When SrPt2SnAs in #11 is calculated with PET-OMAD-S (machine-learned potential), the lowest ω_opt(Γ) (< 0 if imaginary) is 42.40 cm-1.

When Sc4GeTe4 in #12 is calculated with PET-MAD-S 1.6 (machine-learned potential), the lowest ω_opt(Γ) (< 0 if imaginary) is 66.72 cm-1.

When HfTi2Zn3 in #123 is calculated with PBEsol, the lowest ω_opt(Γ) (< 0 if imaginary) is 100.0 cm-1.

When Cd3Zn3S4Se2 in #5 is calculated with Stillinger-Weber (force field), the lowest ω_opt(Γ) (< 0 if imaginary) is 95.72 cm-1.

We ran PET-MAD-S 1.6 (machine-learned potential) on Ca4InSb in #123 and found that its lowest ω_opt(Γ) (< 0 if imaginary) is 83.39 cm-1.

We ran PET-OMAD-S (machine-learned potential) on Ag2HgSiSe3Te in Cm and found that its lowest ω_opt(Γ) (< 0 if imaginary) is 21.21 cm-1.

When Rh2PdSi2 in #127 is calculated with PBEsol, the lowest ω_opt(Γ) (< 0 if imaginary) is 48.81 cm-1.

When Co3Ag2Cu2 in #160 is calculated with MACE-MPA-0 (machine-learned potential), the lowest ω_opt(Γ) (< 0 if imaginary) is 41.96 cm-1.

We ran PBEsol on Fe9Ge in #12 and found that its lowest ω_opt(Γ) (< 0 if imaginary) is 140.4 cm-1.

We ran PET-OMat-S (machine-learned potential) on Pt3NiAl5 in #156 and found that its lowest ω_opt(Γ) (< 0 if imaginary) is 37.19 cm-1.

When Ga4TeS3 in #8 is calculated with rVV10, the lowest ω_opt(Γ) (< 0 if imaginary) is 58.22 cm-1.

We ran PET-MAD-S 1.6 (machine-learned potential) on RbKMgH4 in #107 and found that its lowest ω_opt(Γ) (< 0 if imaginary) is 99.54 cm-1.

We ran SevenNet-0 (machine-learned potential) on Mg4Sc5Ni in P4/mmm (remark: doubtful: it relaxed to a cell whose proportions differ from the given one's by over 8%) and found that its lowest ω_opt(Γ) (< 0 if imaginary) is 45.92 cm-1.

When CrPt3 in #194 is calculated with MACE-MPA-0 (machine-learned potential), the lowest ω_opt(Γ) (< 0 if imaginary) is 49.66 cm-1.

When RhCu2Al3 in #123 is calculated with MACE-MPA-0 (machine-learned potential), the lowest ω_opt(Γ) (< 0 if imaginary) is 100.4 cm-1.

When Ba2Au6AgZn in #12 is calculated with r2SCAN, the lowest ω_opt(Γ) (< 0 if imaginary) is 18.43 cm-1.

When ScSbSe2Te in #8 is calculated with rVV10, the lowest ω_opt(Γ) (< 0 if imaginary) is 46.84 cm-1.

We ran PET-OMat-S (machine-learned potential) on Pt6Ni5Al in C2/m and found that its lowest ω_opt(Γ) (< 0 if imaginary) is 61.01 cm-1.

When MnPtGe in P-6m2 is calculated with PBEsol, the lowest ω_opt(Γ) (< 0 if imaginary) is 69.37 cm-1.

We ran PBEsol on MgScIr2Ga2 in P-3m1 and found that its lowest ω_opt(Γ) (< 0 if imaginary) is 76.90 cm-1.

We ran rVV10 on LuSbI6 in #5 and found that its lowest ω_opt(Γ) (< 0 if imaginary) is 35.50 cm-1.

We ran EAM (force field) on Co2Ni7 in P-31m and found that its lowest ω_opt(Γ) (< 0 if imaginary) is 121.1 cm-1.

When CaCo4Sn6 in I-42m is calculated with PBEsol, the lowest ω_opt(Γ) (< 0 if imaginary) is 62.95 cm-1.

We ran SevenNet-0 (machine-learned potential) on Co2NiCu in #160 and found that its lowest ω_opt(Γ) (< 0 if imaginary) is 63.06 cm-1.

We ran PBEsol on Sc3Zr in #123 and found that its lowest ω_opt(Γ) (< 0 if imaginary) is 102.3 cm-1.

When Pd2Ni3GeSi3 in Amm2 is calculated with PBEsol, the lowest ω_opt(Γ) (< 0 if imaginary) is 87.77 cm-1.

We ran PET-MAD-S 1.6 (machine-learned potential) on BaAu3Bi3 in P63/m and found that its lowest ω_opt(Γ) (< 0 if imaginary) is 15.58 cm-1.

When Ag2AlF5 in Immm is calculated with PBEsol, the lowest ω_opt(Γ) (< 0 if imaginary) is 75.10 cm-1.

We ran PBEsol on KPtO6I in #149 and found that its lowest ω_opt(Γ) (< 0 if imaginary) is 102.4 cm-1.

We ran PBEsol on LaIrPtSi2 in #129 and found that its lowest ω_opt(Γ) (< 0 if imaginary) is 76.04 cm-1.

We ran PBEsol on In3GaPSb3 in #8 and found that its lowest ω_opt(Γ) (< 0 if imaginary) is 31.49 cm-1.

We ran PBEsol on FeGaAl in #107 and found that its lowest ω_opt(Γ) (< 0 if imaginary) is 215.9 cm-1.